Calculated properties

When the reaction Si-O + H2S → Si-SH + H-O of one molecule with one Si-O bond in SiOCN (amorphous, 11 at% H, model formula Si40O40N18C10H14) (at one 1.61 Å bond picked as typical, with the attacked Si bonded to 2 O, 1 N and 1 C, and the leaving O to 2 Si at an angle of 152° to the bond, at the transition state) is calculated with r2SCAN+rVV10 (remark: the glass is a bond-switching model; the attacked bond doesn't fully break), the net charge on the attacked Si by Bader partitioning is 2.96 e, the Bader charge q(O) of the leaving atom is -1.54 e, the partial charge (Bader) on the molecule's S is -0.59 e and the AIM charge on the hydrogen atom being transferred is 0.66 e.

We ran r2SCAN+rVV10 on the reaction Si-O + H2 → Si-H + H-O of one molecule with one Si-O bond in Si4O5N2 with an amorphous structure (at one 1.69 Å bond picked for a low transition state, with the attacked Si bonded to 3 N and 1 O, and the leaving O to 2 Si at an angle of 94° to the bond, with the molecule beside it, before it reacts) (remark: a learned potential made the glass) and found that its net charge on the attacked Si by Bader partitioning is 3.09 e, its Bader charge q(O) of the leaving atom is -1.61 e, its Bader charge q of the attacking H from the incoming molecule is 0.02 e and its AIM charge on the hydrogen atom being transferred is -0.01 e.

When the reaction Si-O + H2 → Si-H + H-O of one molecule with one Si-O bond in ZrSiO4 with an amorphous structure (at one 1.61 Å bond picked for a low transition state, with the attacked Si bonded to 4 O, and the leaving O to 1 Si and 1 Zr at an angle of 126° to the bond, before the molecule comes) is calculated with r2SCAN+rVV10 (remark: a learned potential made the glass), the net charge on the attacked Si by Bader partitioning is 3.23 e and the Bader charge q(O) of the leaving atom is -1.47 e.

We ran r2SCAN+rVV10 on the reaction Si-O + NH3 → Si-NH2 + H-O of one molecule with one Si-O bond in densified amorphous SiO2 (at one 1.61 Å bond picked as typical, with the attacked Si bonded to 4 O, and the leaving O to 2 Si at an angle of 148° to the bond, in the product) (remark: the glass is a bond-switching model; other bonds change too) and found that its net charge on the attacked Si by Bader partitioning is 3.24 e, its Bader charge q(O) of the leaving atom is -1.44 e, its partial charge (Bader) on the molecule's N is -1.66 e and its AIM charge on the hydrogen atom being transferred is 0.63 e.